compound, space group, system, theory, remark, isotropic hf interaction constant a of ⁶⁹Ga [MHz], Ga-69 dipolar hyperfine constant A_dip (A∥ = A_iso + 2A_dip) [MHz]
wurtzite gallium mononitride, P6_3mc, "Mn–Li complex (MnGa–LiGa), charge 0, spin 1, about Cs symmetry, nucleus: Ga with 4 N at 1.93 to 2.01 Å, 3.2 Å from the atom with the most spin, mean of 2 alike", hybrid DFT (HSE06), the isotropic part lacks core polarization, 27.1, 1.96
beta-gallium sesquioxide, C2/m, "Li–Be complex (LiGa–BeGa), charge 0, spin 1/2, on the Ga site with 4 O at a mean 1.84 Å and the Ga site with 4 O at a mean 1.84 Å, about C1 symmetry, nucleus: Ga with 4 O at 1.82 to 1.86 Å, 3.14 Å from the atom with the most spin", r2SCAN on HSE06 geometries, the isotropic part lacks core polarization; in a test radical the isotropic part was over 25% off the all-electron value, -47.3, 0.90